Simulation summary

Sr3Ni3Ga4 (R3m)
functional: r²SCAN
E_f: -0.47 eV/atom

Ga₄AlP₅ (R3m)
functional: AM05
remark: doubtful: it includes the strain energy of another functional's geometry
E_f: -0.43 eV/atom

Pt4SSe4Te3 (Pm)
functional: HSE06+D3(BJ)
remark: doubtful: it includes the strain energy of another functional's geometry
E_f: -0.44 eV/atom

Hf4RuRh3 (I4/mmm)
functional: HSE
remark: doubtful: it includes the strain energy of another functional's geometry
E_f: -0.98 eV/atom

BaTlSb (P63mc)
functional: r²SCAN
E_f: -0.84 eV/atom

Pt₂Ni₃Cu₂Al₇ (Amm2)
functional: PET-OMat-S (machine-learned potential)
E_f: -0.61 eV/atom

V₉Te₈ (P1)
functional: HSE
remark: doubtful: it includes the strain energy of another functional's geometry
E_f: -0.44 eV/atom

InGa₆N₄Sb₃ (Cm)
functional: GGA-PBEsol
E_f: -0.05 eV/atom

Lu₃ScH₄O₄Se₄ (Cm)
functional: r²SCAN
E_f: -2.10 eV/atom

Ba3Sr3Bi2SbCl3 (Cm)
functional: HSE
E_f: -1.67 eV/atom

Nb₆Cr₂Sn (Imm2)
functional: GGA-PBEsol
E_f: 0.03 eV/atom

CaCr₂O₆ (C2/m)
functional: mBEEF
remark: doubtful: it includes the strain energy of another functional's geometry
E_f: -2.28 eV/atom

Ti₃VIn₂ (Amm2)
functional: r²SCAN
remark: doubtful
E_f: -0.19 eV/atom

Zr₆CuGa₂ (P6̄2m)
functional: vdW-DF2
E_f: -0.25 eV/atom

Cr₃OsS₄ (P1̄)
functional: HSE
E_f: -0.04 eV/atom

Nb₆FeAs₂ (P6̄2m)
functional: GGA-PBEsol
E_f: -0.43 eV/atom

Mg₄Pd₅Au (P4/mmm)
functional: r2SCAN+SOC
remark: doubtful: it includes the strain energy of another functional's geometry
E_f: -0.62 eV/atom

CuMnNiGeO₆ (R3)
functional: r²SCAN
remark: not the ground state
E_f: -1.53 eV/atom

Y₅SbBi₄ (Immm)
functional: SevenNet-l3i5 (machine-learned potential)
E_f: -0.95 eV/atom

Ba₅Ta₄O₁₅ (P3̄m1)
functional: SevenNet-l3i5 (machine-learned potential)
E_f: -3.02 eV/atom

LaZn2GeN (Cmcm)
functional: AM05
E_f: -0.58 eV/atom

KAgF₅ (C2/m)
functional: r2SCAN+D3(BJ)
E_f: -1.69 eV/atom

Pd₃Se (Cmcm)
functional: BLYP
remark: doubtful: it includes the strain energy of another functional's geometry
E_f: 0.00 eV/atom

Ta6NbCo6 (R-3m)
functional: r²SCAN
E_f: -0.14 eV/atom

PtNiSi2 (P21/m)
functional: r²SCAN
E_f: -0.59 eV/atom

Fe₅Co₂Rh (I4/mmm)
functional: DFT-LDA
E_f: 0.07 eV/atom

Ti₂Au₂Al₃Ga (Fmmm)
functional: GGA-PBEsol
E_f: -0.53 eV/atom

Mg₂Zn₈Se₈TeS (C2)
functional: r²SCAN
E_f: -0.94 eV/atom

Ba₄Sr₂Ca₃ (C2/m)
functional: HSE
remark: doubtful: it includes the strain energy of another functional's geometry
E_f: 0.03 eV/atom

LuCoH₃ (Cmcm)
functional: BEEF-vdW
remark: doubtful: it includes the strain energy of another functional's geometry
E_f: -0.36 eV/atom

SnSi₇C₈ (Fmm2)
functional: PBEsol+D3(BJ)
remark: doubtful: it includes the strain energy of another functional's geometry
E_f: -0.13 eV/atom

NiTa₂S₆ (C2/m), sheet, thickness 1 layer
functional: MACE-MPA-0 (machine-learned potential)
remark: doubtful: it includes the strain energy of another functional's geometry
E_f: -0.83 eV/atom